Simulation summary

crystal; symmetry; method; electron mean free path λ at 300 K (r2SCAN) [nm]
TaWB2; I-4m2; phonons alone in r2SCAN, at 300 K; 8.5
Mg2HfIr2Ag; P4/mmm; phonons alone in r2SCAN, at 300 K; 30.3
YSc2O4; Cmcm; phonons alone in r2SCAN, at 300 K; 5.9
HoNi2Si2; I4/mmm; phonons alone in r2SCAN, at 300 K; 7.0